DFT results

Formula; Symmetry; System; Theory; Formation enthalpy [eV]
AlB₄P₃As₂; No. 160; point defect V_Al[0], 70-atom host supercell, chemical potentials taken from the elemental phases; DFT (PBEsol); -0.07